Crystal & System & Functional & Remark & Result \\
\hline
gaseous TiCl3(OSiMe3) & name: trichloro(trimethylsiloxo)titanium & binary-encounter-Bethe (BEB) theory on G0W0 levels//ωB97X-D3(BJ) & not checked against measurements & total electron-impact ionization cross section at 12 eV 0.250 Å²; total electron-impact ionization cross section at 15 eV 3.19 Å²; total electron-impact ionization cross section at 20 eV 9.88 Å²; total electron-impact ionization cross section at 30 eV 18.9 Å²; total electron-impact ionization cross section at 50 eV 26.0 Å²; total electron-impact ionization cross section at 70 eV 27.4 Å² \\
gaseous TeO2Br2 & name: dibromodioxotellurium & binary-encounter-Bethe (BEB) theory on G0W0 levels//ωB97X-D3(BJ) & not checked against measurements & total electron-impact ionization cross section at 12 eV 0.0791 Å²; total electron-impact ionization cross section at 15 eV 1.87 Å²; total electron-impact ionization cross section at 20 eV 5.32 Å²; total electron-impact ionization cross section at 30 eV 9.96 Å²; total electron-impact ionization cross section at 50 eV 13.8 Å²; total electron-impact ionization cross section at 70 eV 14.6 Å² \\
gaseous RhCl2 & name: rhodium dichloride & binary-encounter-Bethe (BEB) theory on Hartree-Fock orbitals with an ωB97M-V threshold & not checked against measurements & total electron-impact ionization cross section at 12 eV 0.106 Å² \\
gaseous LaCl2(OEt) & name: dichloro(ethoxo)lanthanum & binary-encounter-Bethe (BEB) theory on Hartree-Fock orbitals with an ωB97M-V threshold & not checked against measurements & total electron-impact ionization cross section at 12 eV 0.335 Å²; total electron-impact ionization cross section at 15 eV 2.63 Å²; total electron-impact ionization cross section at 20 eV 6.73 Å²; total electron-impact ionization cross section at 30 eV 12.2 Å²; total electron-impact ionization cross section at 50 eV 16.9 Å²; total electron-impact ionization cross section at 70 eV 18.0 Å² \\
gaseous InF2(NH2) & name: amidodifluoroindium & binary-encounter-Bethe (BEB) theory on G0W0 levels//ωB97X-D3(BJ) & not checked against measurements & total electron-impact ionization cross section at 12 eV 0.0997 Å²; total electron-impact ionization cross section at 15 eV 0.595 Å²; total electron-impact ionization cross section at 20 eV 2.19 Å²; total electron-impact ionization cross section at 30 eV 4.75 Å²; total electron-impact ionization cross section at 50 eV 7.60 Å²; total electron-impact ionization cross section at 70 eV 8.67 Å² \\
gaseous NbCl4(OSiMe3) & name: tetrachloro(trimethylsiloxo)niobium & binary-encounter-Bethe (BEB) theory on Hartree-Fock orbitals with an ωB97M-V threshold & not checked against measurements & total electron-impact ionization cross section at 12 eV 0.189 Å²; total electron-impact ionization cross section at 15 eV 2.32 Å²; total electron-impact ionization cross section at 20 eV 8.85 Å²; total electron-impact ionization cross section at 30 eV 18.1 Å²; total electron-impact ionization cross section at 50 eV 25.9 Å²; total electron-impact ionization cross section at 70 eV 27.6 Å² \\
gaseous InHCl2 & name: dichlorohydridoindium & binary-encounter-Bethe (BEB) theory on G0W0 levels//ωB97X-D3(BJ) & not checked against measurements & total electron-impact ionization cross section at 12 eV 0.125 Å²; total electron-impact ionization cross section at 15 eV 1.77 Å²; total electron-impact ionization cross section at 20 eV 4.54 Å²; total electron-impact ionization cross section at 30 eV 7.98 Å²; total electron-impact ionization cross section at 50 eV 10.8 Å²; total electron-impact ionization cross section at 70 eV 11.3 Å² \\
gaseous NbEtF4 & name: ethyltetrafluoroniobium & binary-encounter-Bethe (BEB) theory on G0W0 levels//ωB97X-D3(BJ) & not checked against measurements & total electron-impact ionization cross section at 12 eV 0.100 Å²; total electron-impact ionization cross section at 15 eV 0.555 Å²; total electron-impact ionization cross section at 20 eV 3.11 Å²; total electron-impact ionization cross section at 30 eV 7.63 Å²; total electron-impact ionization cross section at 50 eV 12.1 Å²; total electron-impact ionization cross section at 70 eV 13.7 Å² \\